HSE06 run on B1 MgO, hydrogen-gallium pair (H_i–Ga_Mg), charge -1, spin 1/2, about C3v symmetry, nucleus: Ga with 1 H at 1.61 Å, part of the defect and with the most spin (remark: this charge is never the stable one; the isotropic part lacks core polarization) finished: gallium-69 contact hyperfine constant = 7480 MHz, ⁶⁹Ga anisotropic hyperfine parameter b (A∥ = a + 2b) = 18.3 MHz
r2SCAN+rVV10 on r2SCAN geometries run on initially bare Mo(100), then modified (added S: 1.3 per nm²), recoil ejection of S from the surface, kick along the outward normal to the S atom, which has 5 S-Mo bonds to the surface and is outermost, 0.79 nm² cell at 0 K (remark: the same calculation in r2SCAN missed its lab check on differences between elements' cohesive energies; r2SCAN probably overstates the slab's magnetism) finished: vertical dissociation energy for removing a neutral sulfur atom at fixed geometry = 7.12 eV
LAK on r2SCAN geometries run on amorphous InGaZnO_x (In/Ga/Zn molar ratio 2/3/1), O atom (bonded to 3 In and 1 Ga at 1.92 to 2.63 Å), defect-free, quenched sample 4 (remark: such values missed their lab check; a learned potential made the glass) finished: ¹⁷O quadrupole coupling constant (C_Q) = 2.34 MHz
PW6B95-D3(BJ)//ωB97X-D3(BJ) run on product complex of the gas-phase abstraction Cu(dmap)2 + OH → Cu(CH3N(CH3)CH2C(CH3)O)(dmap) + H2O, singlet; dmap: 1-dimethylamino-2-propoxide (remark: not checked against measurements) finished: relative enthalpy ΔH at 298 K (isolated reactants taken as zero) = -271.0 kJ mol⁻¹